Calculated properties

* Sr2La2Cu3FeO10 (space group Pbam): r²SCAN+U relative change in magnetic moment per unit volumetric strain, (dM/M)/(dV/V) 0.42, bulk modulus B 144 GPa
* Sc-Ti-Al compound Sc<sub>5</sub>TiAl<sub>3</sub> (space group P6<sub>3</sub>/mcm): r2SCAN relative change in magnetic moment per unit volumetric strain, (dM/M)/(dV/V) 0.84, bulk modulus B 76.2 GPa
* hafnium chromium germanide (Hf<sub>2</sub>Cr<sub>4</sub>Ge<sub>5</sub>) (space group Ibam): r2SCAN relative change in magnetic moment per unit volumetric strain, (dM/M)/(dV/V) 1.57, bulk modulus B 97.0 GPa
* copper nickel rhodium oxide (Cu<sub>3</sub>Ni<sub>2</sub>RhO<sub>6</sub>) (space group C2/m): r²SCAN+U relative change in magnetic moment per unit volumetric strain, (dM/M)/(dV/V) 0.78, bulk modulus B 138 GPa
* Mn-Fe-Al compound MnFeAl<sub>2</sub> (space group P4/mmm): r2SCAN relative change in magnetic moment per unit volumetric strain, (dM/M)/(dV/V) 0.87, bulk modulus B 119 GPa
* Ti<sub>2</sub>MnPt<sub>2</sub>CuAl<sub>2</sub> (space group P-4m2): r2SCAN relative change in magnetic moment per unit volumetric strain, (dM/M)/(dV/V) 1.22, bulk modulus B 158 GPa
* ordered W<sub>0.25</sub>Mo<sub>0.75</sub>Fe<sub>2</sub> (space group P3m1): r2SCAN relative change in magnetic moment per unit volumetric strain, (dM/M)/(dV/V) 0.96, bulk modulus B 206 GPa
* V-Co-Pt compound VCo<sub>4</sub>Pt (space group P6/mmm): r2SCAN relative change in magnetic moment per unit volumetric strain, (dM/M)/(dV/V) 1.16, bulk modulus B 196 GPa
* Ti3Te2Se2 (space group C2/m): r2SCAN relative change in magnetic moment per unit volumetric strain, (dM/M)/(dV/V) 1.94, bulk modulus B 52.2 GPa
* TaV3Se8 (space group P-6m2): r²SCAN+rVV10 relative change in magnetic moment per unit volumetric strain, (dM/M)/(dV/V) 0.50, bulk modulus B 33.4 GPa
* neodymium cobalt phosphide (Nd<sub>2</sub>Co<sub>12</sub>P<sub>7</sub>) (space group P-6): r2SCAN (remark: 4f moments left out) relative change in magnetic moment per unit volumetric strain, (dM/M)/(dV/V) 1.02, bulk modulus B 190 GPa
* Cr-Fe-Rh compound CrFeRh<sub>6</sub> (space group P4/mmm): r2SCAN relative change in magnetic moment per unit volumetric strain, (dM/M)/(dV/V) 1.36, bulk modulus B 238 GPa
* Sc3Si (space group Pnma): r2SCAN relative change in magnetic moment per unit volumetric strain, (dM/M)/(dV/V) 0.44, bulk modulus B 75.3 GPa
* Fe-Co-Rh compound FeCoRh<sub>6</sub> (space group P4/mmm): r2SCAN relative change in magnetic moment per unit volumetric strain, (dM/M)/(dV/V) 0.71, bulk modulus B 248 GPa
* La<sub>2</sub>TiCuAs<sub>2</sub>O<sub>2</sub> (space group P-4m2): r2SCAN relative change in magnetic moment per unit volumetric strain, (dM/M)/(dV/V) 1.85, bulk modulus B 83.1 GPa
* V-Mo-Ru compound V<sub>6</sub>MoRu<sub>5</sub> (space group Cmmm): r2SCAN relative change in magnetic moment per unit volumetric strain, (dM/M)/(dV/V) 4.41, bulk modulus B 252 GPa